MS1 gives a (001) film of PtCu2 (about 11 Å thick, with Ni for the outermost Cu) a net magnetic moment of 0.26 μB per atom.
DFT-r2SCAN predicts that a neutral F vacancy in KLiRhF6 (P312) (27-atom cell) has a net spin moment of the cell of 2 μB and a largest spin moment on one atom of 0.593 μB.
PBEsol+U predicts that Zn3AsPO8 (P1) has a volume of 11.7 Å³ per atom.
DFT-PBEsol predicts that a (100)-oriented surface of Sc4GeS3 (I4/mmm) (10.5 Å film) has a surface energy of 0.70 J/m².